Simulation summary

Within r²SCAN ΔSCF on r²SCAN+rVV10 geometries, a Hf atom (in Cl2HHfO; bonded to O and 2 Cl, and to 3 O of the surface) of the adsorbed product of the step O-HfCl3* + H2O → O-HfCl2(OH)* + HCl (earlier: HfCl4 binds at O-H and loses Cl as HCl) on hydroxylated monoclinic HfO2(001), with 7.6 bridging OH per nm² (coverage 0.95 per nm²) (remark: its lab check passed, but had no case like this; the product may have lower forms; less sure for a transition metal in a compound) is found to have a Hf 4f7/2 chemical shift referenced to the substrate's own Hf 4f7/2 line of 0.50 eV, an initial-state Hf 4f7/2 chemical shift referenced to the substrate signal of 0.21 eV and a ΔBE_final(Hf 4f7/2) vs. substrate peak of 0.29 eV.